Crystal, Space group, Case, Theory, Remark, Result, experiment
RuTiS4, Cmmm, pressurized to 10 GPa, PBEsol, -, calculated E_gap 0.00 eV, -
TaAl2, Fm-3m, at the lattice parameters of MoAl2, PBE, -, average nearest-neighbor distance ⟨dNN⟩ 2.636 Å; average distance from the Ta site to its 8 nearest neighbors 2.636 Å, -
GaBP2, P-4m2, at 5 GPa, HSE06, -, calculated E_gap 0.89 eV, -
Co3Pt2Ni3, P-4m2, -0.8% (001) biaxial strain, LDA, -, DOS near EF (about ±0.2 eV) 1.323 states/eV per atom; spin polarization ratio near the Fermi energy -46.85 %; largest local spin magnetic moment μ_spin 1.562 Bohr magnetons; energy relative to the unstrained structure 1.291 meV/atom; mean in-plane stress σ∥ (positive = tensile) -2.549 GPa, -
ordered PtSb0.5As0.5, P-6m2, -2% (0001) biaxial strain, PBE, "doubtful: the average over energy may be far from the value at the Fermi level itself, and can even change the other way", DOS near EF (about ±0.2 eV) 0.499 states/eV per atom, -
Tl2PdCl4, P4/mmm, -, HSE06, -, calculated E_gap 2.26 eV, -
MgO, F-43m, on the lattice of ZnO, LDA, -, modulus of rigidity (Hill average) 46.40 GPa; Hill Young's modulus EH 125.3 GPa; elastic modulus C11 164.4 GPa; elastic modulus C12 127.0 GPa; elastic modulus C44 83.83 GPa, "unstrained MgO (Fm-3m): Young's modulus = 303.4 GPa (ceramic); unstrained MgO (periclase, Fm-3m): shear modulus = 130.8 GPa (298 K)"
Li2PbIn, Fm-3m, -, PBE, -, atomic volume 21.2 Å³/atom, -